First-principles data

| Crystal | Space group | System | experiment | Functional | Remark | Result |
|---|---|---|---|---|---|---|
| GaNaSb | C2/m | - | - | DFT (PBEsol) | - | atomic volume 27.7 Å³/atom |
| Ti2WO6 | C2 | - | - | DFT (LDA) | - | N(E) within ~0.2 eV of EF 0.697 states/eV per atom; largest atomic spin magnetic moment 0.000 Bohr magnetons |
| Au5Pt | P-62m | uniaxially strained by -3% along [1-100] | - | PET-MAD-S 1.6 (machine-learned potential) | - | energy relative to the unstrained structure 5.425 meV per atom; σ_uniaxial (tensile > 0) -3.696 GPa |
| HgCu2SiS2TeSe | P1 | - | - | rSCAN | doubtful: it includes the strain energy of another functional's geometry | ΔHf -0.36 eV per atom |
| AgInSe2 | R-3m | - | - | WC | - | N(E) within ~0.2 eV of EF 0.321 states/eV per atom; average Fermi velocity 4.077 10⁵ m/s |
| Cr4Ta5 | I4/mmm | - | - | r2SCAN-L | - | calculated band gap Eg 0.00 eV |
| TaHf2VSi4 | Pmmm | at 12 GPa | - | DFT (PBEsol) | - | atomic volume 14.5 Å³/atom |
| 2H-tungsten diselenide | P63/mmc | - | refractive index 4.5 (at 589 nm, only one index listed) | mTASK | - | strong-absorption edge at α = 10 × 10⁴ cm⁻¹ 1.870 eV; reflectance at 589 nm 33.53 %; refractive index at a wavelength of 589 nm 3.666; optical extinction coefficient at a wavelength of 589 nm 0.539; refractive index at a wavelength of 193 nm 2.413; optical extinction coefficient at a wavelength of 193 nm 2.330 |
| BiPd6Ca | Cmmm | P4/mmm site ordering | - | hybrid DFT (HSE06) | - | N(E) within ~0.4 eV of EF 0.295 states/eV per atom |
| ordered AlP0.5As0.5 | R3m | (10-10) in-plane biaxial strain of -2.4%, no out-of-plane cell relaxation | - | DFT (PBEsol) | - | energy relative to the unstrained structure 15.90 meV per atom; ⟨σ∥⟩ (tension positive) -5.055 GPa |
| Al5Co3Mn3Ge | Cmm2 | - | - | DFT (PBEsol) | - | ΔHf -0.40 eV per atom |
| Ba4Co | Fdd2 | - | - | DFT (PBEsol) | - | N(E) within ~0.2 eV of EF 1.037 states/eV per atom |